DFT results

Within DFT-PBEsol, an As atom occupying a Sn lattice site (As_Sn) in ordered Li₂MgSi₀.₅Sn₀.₅ (Cmm2) (1 in 4) is found to have a unit-cell edge length a of 9.099 Å, a unit-cell edge length b of 9.096 Å, a lattice parameter c of 6.586 Å, an average distance from the impurity site to the 14 nearest atoms of 3.045 Å and a ΔV/V (per-atom volumes) of -1.535 %. PtAg (P4/mmm) was studied in DFT-PBEsol, where its mean atomic volume equals 15.7 Å³/atom. Within vdW-DF-cx, WMoS3Se (Cm) is found to have a harmonic mean of the directional hole effective masses of 0.722 m0. Within DFT-PBE, the (10-10) surface of wurtzite MgTe (P63mc) (12.0 Å film) is found to have a calculated band gap of 2.41 eV. Experimentally, bulk MgTe (β, wurtzite, P63mc) has a band gap of 3.49 eV (direct). The (010) surface of HfZrTiN₃ (Imm2) (4.5 Å film) was studied in DFT-PBE, where its average DOS within approximately ±0.2 eV of the Fermi level equals 0.522 states/eV per atom. The (010) surface of ordered TiNiGe₀.₅Si₀.₅ (P2₁/m) (5.5 Å film) was studied in DFT-PBEsol, where its surface energy equals 2.63 J m⁻². Within DFT-PBEsol, As substituting for Se in Th2N2Se (I4/mmm) (1 in 5) (remark: doubtful: the moment doesn't fit the electron count, so bands are partly filled on this k-mesh) is found to have a total spin magnetic moment of the cell of 0.552 Bohr magnetons and a largest local magnetic moment (spin contribution) of 0.234 Bohr magnetons. Within PET-OMat-S (machine-learned potential), Al₂InGa₃N₆ (C2/m) is found to have a bulk modulus B of 201 GPa. Within vdW-DF-C09, a 2D sheet of InVSe₄ (Pmn2₁) (1 layer) is found to have an average DOS within approximately ±0.2 eV of the Fermi level of 0.393 states/eV per atom. A neutral Cu-site vacancy (V_Cu) in delafossite CuGaO₂ (R3̄m) (28-atom cell, from the pure elements) was studied in PBEsol+D3(BJ)-ATM, where its ΔEf equals 1.16 eV. A neutral Ga-site vacancy (V_Ga) (site 2 of 2) in Lu₃GaO₆ (R3̄) (40-atom cell) was studied in DFT-PBE, where its total spin magnetic moment of the cell equals 3 Bohr magnetons and its largest local magnetic moment (spin contribution) equals 0.221 Bohr magnetons. InGaZnO₄ (Imma) was studied in PBE+D3(BJ), where its calculated width of the largest electronic gap close to EF equals 1.721 eV and its calculated energy gap between occupied and unoccupied states equals 1.721 eV. When InGaZnO4 (R-3m) is measured, the band gap is 3.5 eV (single crystal).